First-principles data

Experimentally, AgAlO2 (β, cristobalite type) has a band gap of 2.95 eV. According to HSE06, AgAlO2 (space group I-42d) has a theoretical least direct gap of 2.64 eV and a theoretical band gap with spin-orbit coupling of 2.28 eV.
According to r2SCAN, MnCu₃LiS₄ (space group P-43m, No. 215) has a mean Bader basin volume (Li) of 3.8 Å³, a mean Bader basin volume (Cu) of 13.5 Å³, a mean Bader basin volume (Mn) of 10.3 Å³ and a mean Bader basin volume (S) of 26.4 Å³.
At the HSE06 level, La₃AsO₆ (space group Cmc2₁, No. 36) shows a theoretical band gap of 4.42 eV.
At the r2SCAN+rVV10 level, Ca₂Sb (space group P4/nmm, No. 129) shows a plasma frequency of 1.27 eV, a rms Fermi velocity of 4.00 ×10⁵ m/s, a resistivity times mean free path of 128 ×10⁻¹⁶ Ω m², a lowest plasma frequency of 1.15 eV, a highest plasma frequency of 1.47 eV and a resistivity times mean free path along best axis of 107 ×10⁻¹⁶ Ω m².